With r2SCAN, we obtain for Ag2 O4 Sc1 in I4₁/a, tetragonal ((001) in-plane biaxial strain of +2%, no out-of-plane cell relaxation) a calculated band-gap energy of 0.0 eV.
Calculations on Ir4 Mo1 Ni2 W5 in Cm, monoclinic (+1.2% equibiaxial strain in (001)) with PBEsol yield a calculated band-gap energy of 0.0 eV.
With HSE06, we obtain for Hg2 Mg1 Te6 Zn3 in C2, monoclinic (-0.8% equibiaxial strain in (001)) a calculated band-gap energy of 1.5 eV.
Calculations on Ag7AuCd2Sb in Cm (on the lattice of Ag7AuGa2Sb) with WC yield a calculated band-gap energy of 0.0 eV.
Calculations on La5 Nb2 O12 in C2/m, monoclinic with optB86b-vdW yield a calculated band-gap energy of 0.0 eV.
Calculations on Ba6 P5 Sb1 in P31m, trigonal with r2SCAN+D3(BJ) yield a calculated band-gap energy of 0.8 eV.
Calculations on Hf2 Sn3 Te10 in P3̄m1, trigonal (-1% equibiaxial strain in (0001)) with r2SCAN+D3(BJ) yield a calculated band-gap energy of 0.0 eV.
Calculations on C₆H₅ClN₂O₂ in Pc, monoclinic (under 1.5 GPa pressure) with r2SCAN+D3(BJ) yield a calculated band-gap energy of 1.4 eV.